Calculated properties

reaction Rh(acac)(cod)* → Rh(cod)* + acac* on Rh(211) precovered with 11.2 B per nm², 1.78 nm² cell, acac: acetylacetonate, cod: 1,5-cyclooctadiene by r2SCAN+rVV10//rev-vdW-DF2 (remark: the same calculation in rev-vdW-DF2 missed its lab check on clean surfaces' barriers; the slab's lower magnetic state isn't used) -> energy of the transition state relative to the gas-phase reactant -3.07 eV
reaction Al(CH3)2Cl* → Al(CH3)Cl* + CH3* on Al-terminated γ-TiAl(110) precovered with 17.5 Al per nm², 1.37 nm² cell by RPBE//rev-vdW-DF2 (remark: the barrier may be too high, as the path starts above the reactants' lowest state) -> energy of the transition state relative to the gas-phase reactant 0.27 eV, energy of the transition state less that on the clean surface, both relative to the gas 0.69 eV
reaction IrCp(CO)2* → IrCp(CO)* + CO* on Ir(111) precovered with 5.6 NH per nm², 1.61 nm² cell by RPBE//rev-vdW-DF2 (remark: the layer has a lower arrangement that the search missed; counts from the reactant's rearranged layer; the top may be too high, as its layer is in a higher form than the reactant's; the search may have missed a lower arrangement of the layer) -> energy of the transition state relative to the gas-phase reactant 0.24 eV
dissociation of adsorbed Al(CH<sub>3</sub>)<sub>2</sub>Cl into adsorbed Al(CH<sub>3</sub>)Cl and CH<sub>3</sub> on the Al/Ir-terminated IrAl(110) surface bearing 2.9 PF<sub>3</sub> per nm², 1.02 nm² cell by r2SCAN+rVV10//rev-vdW-DF2 (remark: the same calculation in rev-vdW-DF2 missed its lab check on clean surfaces' barriers; the saddle has no imaginary mode on a rigid slab) -> energy of the transition state relative to the gas-phase reactant -1.87 eV
Ti–CH<sub>3</sub>CH(CH<sub>3</sub>)O bond scission in surface-bound Ti(CH<sub>3</sub>CH(CH<sub>3</sub>)O)4, yielding Ti(CH<sub>3</sub>CH(CH<sub>3</sub>)O)3* and CH<sub>3</sub>CH(CH<sub>3</sub>)O*, on the Si-terminated (111) facet of C54-phase TiSi<sub>2</sub> with 4.4 coadsorbed I atoms per nm², 1.82 nm² cell by RPBE//rev-vdW-DF2 (remark: the surface itself rearranges; the layer rearranges into a higher form than its reference, and a lower one may exist; any barrier to entering the layer is left out; only an estimate, as no saddle converged) -> energy of the transition state relative to the gas-phase reactant 3.44 eV
reaction AlH3(N(CH3)3)* → AlH2(N(CH3)3)* + H* on Al/Sc-terminated Al3Sc(111) precovered with 2.5 (MeCp) per nm², 2.03 nm² cell by rev-vdW-DF2 (remark: this method missed its lab check on clean surfaces' barriers; the surface itself rearranges; may include a further rebuilding of the surface) -> energy of the transition state relative to the gas-phase reactant -0.58 eV
HCHO* → HCO* + H* on Ru(0001) with 0.6 p-cymene molecules per nm² preadsorbed, 1.59 nm² cell, cymene: p-cymene by RPBE//rev-vdW-DF2 (remark: any barrier to entering the layer is left out) -> energy of the transition state relative to the gas-phase reactant -0.40 eV
reaction Ru(dmbd)(CO)3* → Ru(CH3C(CH2)C(CH2)CH2)(CO)3* + H* on Al-terminated RuAl(100) precovered with 1.2 dmbd per nm², 1.61 nm² cell, dmbd: 2,3-dimethylbutadiene by r2SCAN+rVV10//rev-vdW-DF2 (remark: the same calculation in rev-vdW-DF2 missed its lab check on clean surfaces' barriers; the barrier may be far too high, as the path may not begin at the reactant's lowest pose; any barrier to entering the layer is left out) -> energy of the transition state relative to the gas-phase reactant 0.38 eV
the reaction SiH2I2* → SiHI2* + H* on Si-terminated TaSi2(10-12) precovered with 15.7 F per nm², 1.53 nm² cell by r2SCAN+rVV10//rev-vdW-DF2 (remark: the same calculation in rev-vdW-DF2 missed its lab check on clean surfaces' barriers; the layer has a lower arrangement that the search missed; the surface itself rearranges; the layer rearranges into a lower form than its reference; the search may have missed a lower arrangement of the layer; may include a further rebuilding of the surface) -> energy of the transition state relative to the gas-phase reactant 0.64 eV
reaction Mo((CH<sub>3</sub>)<sub>3</sub>CN)2(N(CH<sub>3</sub>)<sub>2</sub>)2* → Mo((CH<sub>3</sub>)<sub>3</sub>CN)(N(CH<sub>3</sub>)<sub>2</sub>)2* + (CH<sub>3</sub>)<sub>3</sub>CN* on Mo(321) precovered with 16.2 B per nm², 1.67 nm² cell by rev-vdW-DF2 (remark: this method missed its lab check on clean surfaces' barriers; the barrier may be far too high, as the path may not begin at the reactant's lowest pose; the surface itself rearranges; only an estimate, as no saddle converged) -> energy of the transition state relative to the gas-phase reactant -3.45 eV
reaction Cu(P(CH3)3)(acac)* → Cu(P(CH3)3)* + acac* on Al-terminated θ-CuAl2(001) precovered with 8.2 O per nm², 1.83 nm² cell, acac: acetylacetonate by r2SCAN+rVV10//rev-vdW-DF2 (remark: the same calculation in rev-vdW-DF2 missed its lab check on clean surfaces' barriers; the layer has a lower arrangement that the search missed; the saddle has no imaginary mode on a rigid slab; the surface itself rearranges; counts from the reactant's rearranged layer; the search may have missed a lower arrangement of the layer; any barrier to entering the layer is left out; the saddle is mainly another motion than the bond's breaking) -> energy of the transition state relative to the gas-phase reactant -4.25 eV
cleavage of NbBr<sub>5</sub>* into NbBr<sub>4</sub>* + Br* on a NbSi<sub>2</sub>(10-12) slab terminated by Si and pre-covered by 3.3 N(CH<sub>3</sub>)<sub>2</sub> per nm², 1.53 nm² cell by optB88-vdW//rev-vdW-DF2 (remark: the same calculation in rev-vdW-DF2 missed its lab check on clean surfaces' barriers; the saddle has no imaginary mode on a rigid slab; the search may have missed a lower arrangement of the layer) -> energy of the transition state relative to the gas-phase reactant -2.41 eV, energy of the transition state less that on the clean surface, both relative to the gas 0.19 eV